cubic SnAuAg in F-43m; MS-B86bl; electronic density of states near the Fermi level (within about 0.4 eV): 0.378 states/eV per atom
orthorhombic Al2MgO4 in Cmcm, point defect P_Mg, x_P = 16.7%; r2SCAN-L; total spin magnetic moment of the cell: 0.998 Bohr magnetons; highest spin moment of any atom: 0.425 Bohr magnetons
tetragonal ZnNiRhHf in I-4m2, point defect Mo_Hf, 1 of 8 replaced; HSE; substitution energy E_sub: 2.38 eV
Mg3Ir2PdIn3, (10-10) film, about 13 Å thick (on the ordered crystal's own axes), with Hg for the outermost In; GGA-PBEsol; electron work function: 4.23 eV